{"formula": "removal of O₂CH from gaseous Ga(O₂CH)₂ to leave Ga(O₂CH)", "xc": "ωB97M-V//ωB97X-D3(BJ)", "remark": "not checked against measurements", "bond dissociation energy at 0 K [eV]": 2.32}
{"formula": "reaction Co(SiCl₃)(g) → Co(g) + SiCl₃(g)", "xc": "CCSD(T)//ωB97X-D3(BJ)", "remark": "not checked against measurements", "bond dissociation energy at 0 K [eV]": 2.81}